Calculated properties

1. α-cristobalite SiO2(101) with 4.9 single silanols per nm², band of the Si-O stretch of O bonded to Al and Si (mixed with the bend of OH bonded to Al and Si; one mode per cell) at the reacting site after the step O-SiMe3* + AlMe2(OiPr) → O-AlMe(OiPr)* + SiMe4 (earlier: SiMe3(NMe2) binds at O-H and loses NMe2 as HNMe2), 1.6 nm² cell: rev-vdW-DF2 (remark: the product may have lower forms) mean length of the stretching bonds 1.599 Å